First-principles data

Ga7AlAs8 (F-43m, No. 216), Ir dopant on a Ga site, an ordered alloy, on the 4a site with 4 As neighbours at a mean 2.46 Å
functional: hybrid DFT (HSE06)
nearest-neighbour distance d_NN of Ir (neighbour: As), charge -1: 2.36 Å
Ir displacement from the ideal lattice site, charge state -1: 0.15 Å